Task: estimate the ωB97M-V//ωB97X-D3(BJ) result for the gas-phase reaction CH3C(O)OH + SiCl(OSiH3)3 → HCl + Si(OSiH3)3(OC(O)(CH3)) (second reactant: a molecular model of a chloride; surface modeled: silica) (remark: not checked against measurements).
Answer: Δ$_{r}$G(100 °C, 1 bar) -0.1 kJ/mol, Δ$_{r}$G(200 °C, 1 bar) 3.6 kJ/mol, Δ$_{r}$G(300 °C, 1 bar) 7.1 kJ/mol and Δ$_{r}$G(400 °C, 1 bar) 10.4 kJ/mol

Q: What does ωB97M-V//ωB97X-D3(BJ) give for the gas-phase reaction Hf(CH3O)3Cp + SiF(OH)(OSiH3)2 → Hf(OSiF(OSiH3)2)(CH3O)3 + CpH (second reactant: a molecular model of a silanol beside a fluoride; surface modeled: silica) (remark: not checked against measurements)?
A: The Δ$_{r}$G(100 °C, 1 bar) is -6.9 kJ/mol, the Δ$_{r}$G(200 °C, 1 bar) is -3.1 kJ/mol, the Δ$_{r}$G(300 °C, 1 bar) is 0.7 kJ/mol and the Δ$_{r}$G(400 °C, 1 bar) is 4.4 kJ/mol.

Task: estimate the ωB97M-V//ωB97X-D3(BJ) result for the gas-phase reaction HfI4 + SiCl(OSiH3)3 → HfClI3 + SiI(OSiH3)3 (second reactant: a molecular model of a chloride; surface modeled: silica) (remark: not checked against measurements).
Answer: Δ$_{r}$G(100 °C, 1 bar) 0.1 kJ/mol, Δ$_{r}$G(200 °C, 1 bar) -1.7 kJ/mol, Δ$_{r}$G(300 °C, 1 bar) -3.5 kJ/mol and Δ$_{r}$G(400 °C, 1 bar) -5.5 kJ/mol